DFT results

Calculations on the gas-phase dissociation SnMe3(NH2) → SnMe2(NH2) + CH3 with PBE0-D3(BJ)//ωB97X-D3(BJ) (remark: not checked against measurements) yield a ΔE_diss(0 K) of 2.76 eV.

Calculations on the unimolecular decomposition of PbOF₂(g) to PbOF(g) and F(g) with PBE0-D3(BJ)//ωB97X-D3(BJ) (remark: not checked against measurements) yield a ΔE_diss(0 K) of 2.09 eV.

Calculations on the gas-phase dissociation GaMe3(NHMe2) → GaMe3 + HNMe2 with PBE0-D3(BJ)//ωB97X-D3(BJ) (remark: not checked against measurements) yield a ΔE_diss(0 K) of 0.84 eV.

With B2GP-PLYP-D3(BJ)//ωB97X-D3(BJ), we obtain for the gas-phase dissociation GeMe(NH2)3 → GeMe(NH2)2 + NH2 (remark: not checked against measurements) a ΔE_diss(0 K) of 3.74 eV.